Calculated properties

crystal & case & method & remark & energy of the saddle point relative to the starting site (without zero-point energy) [eV] \\
\hline
migration of the N atom deeper into Ru at its (10-11) surface & most weakly bound atom of a 4.5 atoms/nm² N adlayer (3 per cell), the rest remaining adsorbed, from its most stable subsurface site within 2.15 Å of the surface to its most stable site at a depth of 2.15–4.3 Å & rev-vdW-DF2 & not checked against measurements; not the effective barrier, as the route passes a lower minimum that would trap the atom & 1.91 \\
outward diffusion of N at the Rh(110) surface & 1.6 N atoms/nm², from its most stable site up to 2.15 Å deep to that on the surface & rev-vdW-DF2 & not checked against measurements; not the effective barrier, as the route passes a lower minimum that would trap the atom & 0.05 \\
outward O migration at the Si-terminated MoSi$_2$(10-11) surface (hexagonal phase) & 1.4 O/nm², most stable site at 2.15–4.3 Å depth → most stable site at depth ≤ 2.15 Å & r2SCAN+rVV10 on rescaled rev-vdW-DF2 geometries & not checked against measurements; not the effective barrier, as the route passes a lower minimum that would trap the atom & 0.37 \\
inward hopping of O at the Si termination of Mo$_3$Si(110) & 1.5 O atoms/nm², from the lowest-energy site within 2.15 Å below the surface to the lowest-energy site at a depth of 2.15–4.3 Å & rev-vdW-DF2 & not checked against measurements; not the effective barrier, as the route passes a lower minimum that would trap the atom & 0.72 \\